{"formula": "RbCuF₄", "sg": "#140", "case": "element: Cu", "xc": "PBEsol+U+V (U and V by linear response)", "maximum atomic moment m_max within PBEsol+U+V [μ_B]": 1.11}